Simulation summary

| compound | space group | case | method | net moment [μB/atom] |
|---|---|---|---|---|
| titanium vanadium niobium oxide TiV2NbO8 | Pm, monoclinic | +2% biaxial strain in the (010) plane, other dimensions held | GGA-PBE | 0.2 |
| intermetallic EuFe2Al10 | Cmcm, orthorhombic | - | PBE+U | 0.0 |
| intermetallic MnFeNi6 | P4/mmm, tetragonal | +2.4% biaxial strain in the (110) plane | PW91 | 1.2 |
| lithium manganese nickel oxide Li3Mn2Ni2O8 | P-1, triclinic | - | PBE+U | 0.6 |